First-principles data

r2SCAN run on iridium monosilicide in Pnma, Co in solid solution, chemical potentials bounded by the elemental phases or spontaneous vacancy formation, competing compounds not considered (remark: this method missed its lab check) finished: equilibrium activation energy of diffusion by Ir vacancies, from its most stable site (Ir-rich) = 4.71 eV, equilibrium activation energy of diffusion by Ir vacancies, from its most stable site (Si-rich) = 3.25 eV